Calculated properties

Compound & Symmetry & Case & Theory & Remark & Result \\
\hline
Ni$_{5}$GeSi & P4/mmm, no. 123 & substitutional tin on the germanium site ($\mathrm{Sn_{Ge}}$), 1/4 substitution & DFT-PBEsol & - & D(E) averaged from about 0.4 eV below to about 0.4 eV above E$_{F}$ 0.453 states/eV per atom \\
La$_{5}$RuSn$_{2}$ & - & (010) thin film, about 12 Å thick, orientation given in the ordered crystal's axes, with lutetium in place of the outermost lanthanum & DFT-PBEsol & - & workfunction 3.38 eV \\
VHf$_{4}$TaC$_{6}$ & P1, no. 1 & - & DFT-HSE06 & - & D(E) averaged from about 0.4 eV below to about 0.4 eV above E$_{F}$ 0.239 states/eV per atom \\
RbNaZnS$_{2}$ & C2/c, no. 15 & substitutional silver on the zinc site ($\mathrm{Ag_{Zn}}$), 1/6 substitution & DFT-HSE06 & - & theoretical largest E$_{g}$ near the Fermi energy 2.124 eV; theoretical E$_{LUMO}$ − E$_{HOMO}$ 0.839 eV; net spin magnetization integrated over the cell 1 Bohr magnetons; maximum atom-resolved spin moment 0.220 Bohr magnetons \\
Sr$_{2}$GaGeN & P2$_{1}$/m, no. 11 & - & DFT-r2SCAN & - & G$_{H}$ 36.46 GPa; Young's modulus E in the Hill approximation 89.08 GPa; Poisson's ratio ν$_{H}$ in the Hill approximation 0.222; polycrystalline longitudinal elastic wave velocity v$_{l}$ 4.657 km s⁻¹; transverse sound velocity v$_{t}$ of the polycrystalline aggregate 2.785 km s⁻¹; Debye temperature from elastic constants 320.6 K \\
MgZn$_{5}$S$_{5}$Se & P3m1, no. 156 & - & MN15 & - & theoretical largest E$_{g}$ near the Fermi energy 4.214 eV; theoretical E$_{LUMO}$ − E$_{HOMO}$ 4.214 eV \\
Cu$_{2}$Ti$_{3}$CrS$_{8}$ & R$\bar{3}$m, no. 166 & neutral chromium on the titanium site ($\mathrm{Cr_{Ti}}$), 28-atom cell, chemical potentials of the pure elements & r2SCAN+rVV10 & not the ground state; doubtful: it includes the strain energy of another functional's geometry & defect formation enthalpy ΔH$_{f}$ 1.48 eV \\
BiSb$_{3}$S$_{3}$Te$_{3}$ & Pm, no. 6 & ultrathin sheet, 2 monolayers & revTPSS & doubtful & ionisation energy 4.91 eV \\
Ba$_{7}$Sr$_{4}$Ca(10$\bar{1}$0) surface & P$\bar{3}$m1, no. 164 & d$_{slab}$ = 17.5 Å & r2SCAN+D3(BJ)-ATM & - & theoretical band gap 0.00 eV \\
Al2InBP4 & Amm2, orthorhombic & zinc substituting for boron, 1 in 4 & DFT-PBEsol & - & substitution energy -1.40 eV \\
scheelite-type RbO$_{4}$I(100) surface & - & d$_{slab}$ = 9.0 Å & DFT-r2SCAN & - & ionisation energy 7.50 eV \\
MgHfAs$_{2}$(11$\bar{2}$0) surface & R$\bar{3}$m, no. 166 & d$_{slab}$ = 5.7 Å & DFT (LDA) & - & D(E) averaged from about 0.2 eV below to about 0.2 eV above E$_{F}$ 0.515 states/eV per atom \\
In3Al2NP4 & Cm & neutral H interstitial, 30-atom cell, from the pure elements & BLYP+D3 & doubtful: it includes the strain energy of another functional's geometry & defect formation enthalpy ΔH$_{f}$ 0.66 eV \\
GaAl$_{6}$P$_{7}$ & R3, no. 146 & - & DFT-PBEsol & - & theoretical largest E$_{g}$ near the Fermi energy 1.457 eV; theoretical E$_{LUMO}$ − E$_{HOMO}$ 1.457 eV \\
L12 NbRu$_{3}$ & Pm$\bar{3}$m, no. 221 & substitutional manganese on the niobium site ($\mathrm{Mn_{Nb}}$), 1/8 substitution & DFT-PBEsol & doubtful & net spin magnetization integrated over the cell 0.550 Bohr magnetons \\
AgAl$_{6}$(11$\bar{2}$0) surface & R$\bar{3}$m, no. 166 & d$_{slab}$ = 7.2 Å & DFT-HSE06 & - & D(E) averaged from about 0.2 eV below to about 0.2 eV above E$_{F}$ 0.320 states/eV per atom \\